First-principles data

With r2SCAN+rVV10, we obtain for Si0.5Ge0.5(100)-(2×1), with one Cl on each dimer atom, after adsorbing 13.1 O per nm² (1.23 nm² cell) (remark: a rebuilt layer, which a real surface needn't reach; from a provisional projection; one random arrangement of the alloy) a baseline mean ICOHP per surviving Ge–Ge back bond, prior to modification, surface Ge that goes on to bond 2 added O of -5.09 eV and a mean ICOHP of the intact Ge–Ge back bonds after modification, for surface Ge bonded to 2 added O of -5.21 eV.

Calculations on initially bare Ge(100), with buckled dimers (p(2×2)), after adsorbing 4.7 HBr per nm² (1.28 nm² cell) with r2SCAN+rVV10 (remark: a rebuilt layer, which a real surface needn't reach; from a provisional projection) yield a baseline mean ICOHP per surviving Ge–Ge back bond, prior to modification, surface Ge that goes on to bond 1 added Br of -4.86 eV and a mean ICOHP of the intact Ge–Ge back bonds after modification, for surface Ge bonded to 1 added Br of -4.96 eV.